First-principles data

formula & symmetry & system & functional & result \\
\hline
NbCoGa2 & P4/mmm & -3% uniaxial strain along [100] & HSE12s & near-Fermi-level density of states (DOS, window half-width ≈ 0.2 eV) 0.372 states/eV per atom; spin polarization near the Fermi level -39.06 %; largest local magnetic moment (spin contribution) 1.799 Bohr magnetons \\
NbMoSe3Te & P3m1 & -2% biaxial strain in the (0001) plane & LDA & near-Fermi-level density of states (DOS, window half-width ≈ 0.2 eV) 0.528 states/eV per atom \\
Nb3V2Cr & Cmmm & +3.6% biaxial strain in the (001) plane, other dimensions held & optB88-vdW & near-Fermi-level density of states (DOS, window half-width ≈ 0.2 eV) 1.535 states/eV per atom \\
CoAl2 & Fm-3m & on the lattice of PtAl2 & LDA & near-Fermi-level density of states (DOS, window half-width ≈ 0.2 eV) 0.704 states/eV per atom; Fermi velocity averaged over the Fermi surface 5.244 10⁵ m/s; largest local magnetic moment (spin contribution) 0.000 Bohr magnetons \\
IrRe3 & Pm-3m & - & r2SCAN & near-Fermi-level density of states (DOS, window half-width ≈ 0.2 eV) 0.705 states/eV per atom; Fermi velocity averaged over the Fermi surface 5.797 10⁵ m/s; free-carrier plasma energy averaged over all directions 7.903 eV; direction-averaged resistivity scaling figure of merit (ρ0λ) 5.879 10⁻¹⁶ Ω m² \\
Zr3GaC & Pm-3m & - & LDA & near-Fermi-level density of states (DOS, window half-width ≈ 0.2 eV) 0.454 states/eV per atom \\
ZrTiPd2Cu2In2 & P-4m2 & - & r2SCAN & near-Fermi-level density of states (DOS, window half-width ≈ 0.2 eV) 0.447 states/eV per atom \\
NbNi2Ga & P4/mmm & - & r2SCAN & near-Fermi-level density of states (DOS, window half-width ≈ 0.2 eV) 0.651 states/eV per atom; Fermi velocity averaged over the Fermi surface 4.693 10⁵ m/s; free-carrier plasma energy averaged over all directions 6.112 eV; ωp (basal plane) 6.490 eV; Drude plasma energy ħω_p along the c axis 5.276 eV; direction-averaged resistivity scaling figure of merit (ρ0λ) 7.542 10⁻¹⁶ Ω m² \\
NbTaW4 & Cmmm & - & LAK & near-Fermi-level density of states (DOS, window half-width ≈ 0.2 eV) 0.418 states/eV per atom \\
PdNi3Si4 & Amm2 & - & r2SCAN & near-Fermi-level density of states (DOS, window half-width ≈ 0.2 eV) 0.255 states/eV per atom \\
MgPd3Ag2 & P-3m1 & - & GAM & near-Fermi-level density of states (DOS, window half-width ≈ 0.2 eV) 0.208 states/eV per atom \\
Ta3Ir2In3 & P-62m & - & HSE06 & near-Fermi-level density of states (DOS, window half-width ≈ 0.2 eV) 0.465 states/eV per atom \\